## TaYN2(10-10) surface (space group R-3m), film 3.7 angstroms in thickness
hybrid DFT (HSE06) results
workfunction: 3.42 eV

## GaAgAu2Sc4(11-20) surface (space group R-3m), film 7.1 angstroms in thickness
DFT (r2SCAN) results
density of states N(E) averaged over approximately E_F ± 0.2 eV: 0.706 states/eV per atom